Computed values

Within r²SCAN, NaCa3RuO6 (R-3c) is found to have a magnitude of the Ca quadrupole coupling constant of 2.33 MHz, a highest zero-field quadrupole resonance frequency of the Ca nuclei of 0.490 MHz, a V$_{zz}$(Ru) of 0.84 ×10²¹ V/m², a Ru-site field-gradient asymmetry parameter of 0.00, a magnitude of the Ru quadrupole coupling constant of 9.29 MHz and a highest zero-field quadrupole resonance frequency of the Ru nuclei of 2.79 MHz. MnZrTe4 (P2/m) was studied in r2SCAN+rVV10, where its magnitude of the Zr quadrupole coupling constant equals 13.0 MHz and its highest zero-field quadrupole resonance frequency of the Zr nuclei equals 3.49 MHz. CaPdAlGe2 (I-4m2) was studied in r²SCAN, where its magnitude of the Pd quadrupole coupling constant equals 34.4 MHz, its highest zero-field quadrupole resonance frequency of the Pd nuclei equals 10.3 MHz, its V$_{zz}$(Al) equals -0.95 ×10²¹ V/m², its Al-site field-gradient asymmetry parameter equals 0.00, its magnitude of the Al quadrupole coupling constant equals 3.38 MHz and its highest zero-field quadrupole resonance frequency of the Al nuclei equals 1.01 MHz. Within r²SCAN, Rh$_{5}$NbGe (P4/mmm) is found to have a magnitude of the Ge quadrupole coupling constant of 11.4 MHz and a highest zero-field quadrupole resonance frequency of the Ge nuclei of 1.89 MHz. Sc$_{6}$AsSe$_{3}$S$_{2}$ (C2/m) was studied in r²SCAN, where its magnitude of the S quadrupole coupling constant equals 0.197 MHz and its highest zero-field quadrupole resonance frequency of the S nuclei equals 0.107 MHz. Within r²SCAN, GaV$_{2}$Nb (P4/mmm) is found to have a magnitude of the V quadrupole coupling constant of 3.83 MHz, a highest zero-field quadrupole resonance frequency of the V nuclei of 0.822 MHz, a V$_{zz}$(Ga) of -5.61 ×10²¹ V/m², a Ga-site field-gradient asymmetry parameter of 0.00, a magnitude of the Ga quadrupole coupling constant of 23.2 MHz and a highest zero-field quadrupole resonance frequency of the Ga nuclei of 11.6 MHz. C$_{14}$H$_{10}$BrNO$_{2}$ (P$\bar{1}$) was studied in r2SCAN+rVV10, where its magnitude of the Br quadrupole coupling constant equals 574 MHz and its highest zero-field quadrupole resonance frequency of the Br nuclei equals 287 MHz. Within r2SCAN+rVV10, ThCuKSe$_{3}$ (Cmcm) is found to have a magnitude of the Cu quadrupole coupling constant of 1.87 MHz, a highest zero-field quadrupole resonance frequency of the Cu nuclei of 0.988 MHz, a V$_{zz}$(Th) of -8.92 ×10²¹ V/m², a Th-site field-gradient asymmetry parameter of 0.86, a magnitude of the Th quadrupole coupling constant of 671 MHz and a highest zero-field quadrupole resonance frequency of the Th nuclei of 182 MHz.